DFT results

Crystal; Symmetry; System; Functional; Remark; Result
Ba2IrCu; R3m; -; HSE; -; near-Fermi-level density of states (DOS, window half-width ≈ 0.4 eV) 0.537 states/eV per atom
Sn3ZrO8; I-42m; -; HSE; -; "density ρ 7.003 g/cm³; mean nearest-neighbour distance 2.003 Å; cell length a 5.031 Å; lattice constant c 10.78 Å; average nearest-neighbor distance around Zr (CN = 4) 2.083 Å; average nearest-neighbor distance around Sn (CN = 4) 2.003 Å"
(010) Ti5Ge surface; Cmmm; 6.4 Å film; HSE; -; calculated band-gap energy 0.00 eV
ZnY2GeN4; Pm; point defect S_N (next to 2 Ge), 1 in 16; r2SCAN+D3(BJ)-ATM; -; substitutional energy -1.89 eV
Ca3IrAl3Si2; P-62m; -; r2SCAN+rVV10; -; formation enthalpy -0.61 eV per atom
Ag6LaSr2; -; (10-10)-oriented slab, about 14 Å thick ({11-20} on the underlying hexagonal axes), with Au for the outermost Ag; HSE; doubtful; near-Fermi-level density of states (DOS, window half-width ≈ 0.2 eV) 0.383 states/eV per atom
Zn2BeSeTe2; P3m1; -; r²SCAN; -; average volume per atom 24.6 Å^3/atom
Zn2HgTe3; Cc; point defect As_Te (site 2 of 3), 5.56% As; HSE; -; "calculated largest spacing between adjacent energy levels near the Fermi level 1.306 eV; calculated E_LUMO − E_HOMO 0.000 eV"